{"formula": "FeMoAs2", "sg": "Pmn21, #31", "case": "biaxial ε∥ = -3%, (100) plane", "xc": "DFT (PBE)", "longest center-to-vertex distance in the Mo coordination polyhedron [Å]": 2.571, "strain perpendicular to the (100) plane [%]": 3.334}
{"formula": "Ta2WMo2", "sg": "Fmmm, #69", "case": "-0.8% [001] uniaxial strain", "xc": "DFT (PBEsol)", "longest center-to-vertex distance in the Mo coordination polyhedron [Å]": 3.195, "avg. transverse strain εT [%]": 0.275}
{"formula": "MoSeTe", "sg": "P21/m, #11", "case": "biaxial ε∥ = -1.6%, (001) plane", "xc": "PBE+D3(BJ)", "longest center-to-vertex distance in the Mo coordination polyhedron [Å]": 2.819, "strain perpendicular to the (001) plane [%]": 2.268}
{"formula": "ordered W0.25Mo0.75Se0.75Te1.25", "sg": "Pm, #6", "case": "biaxial ε∥ = +1.5%, (001) plane", "xc": "r²SCAN+D3(BJ)", "longest center-to-vertex distance in the Mo coordination polyhedron [Å]": 2.948, "strain perpendicular to the (001) plane [%]": -1.676}
{"formula": "Mo3ReS8", "sg": "Imm2, #44", "case": "biaxial ε∥ = -1%, (010) plane", "xc": "r²SCAN+D3(BJ)", "longest center-to-vertex distance in the Mo coordination polyhedron [Å]": 2.436, "strain perpendicular to the (010) plane [%]": 0.555}
{"formula": "MoReS3Se", "sg": "Pmm2, #25", "case": "+0.8% [010] uniaxial strain", "xc": "rev-vdW-DF2", "longest center-to-vertex distance in the Mo coordination polyhedron [Å]": 2.545, "avg. transverse strain εT [%]": -0.071}
{"formula": "ordered MoS1.5Se0.5", "sg": "Pmn21, #31", "case": "biaxial ε∥ = -3%, (010) plane", "xc": "PBE+D3(BJ)", "longest center-to-vertex distance in the Mo coordination polyhedron [Å]": 2.508, "strain perpendicular to the (010) plane [%]": 1.127}
{"formula": "ordered CoW0.5Mo0.5O4", "sg": "P2, #3", "case": "-3.6% [100] uniaxial strain", "xc": "DFT (PBE)", "longest center-to-vertex distance in the Mo coordination polyhedron [Å]": 2.158, "avg. transverse strain εT [%]": 1.131}